First-principles data

According to DFT-PBEsol, tetragonal CsKPdH2 [I4mm, tetragonal] has a conduction-band effective mass of 0.36 m₀.